Simulation summary

| formula | space group | theory | remark | formation energy [eV/atom] |
|---|---|---|---|---|
| La2ScAlO6 | I4/m | DFT-PBEsol | - | -3.52 |
| Ca₄MgIn₃ | R3̄m | DFT (LDA) | doubtful: it includes the strain energy of another functional's geometry | -0.47 |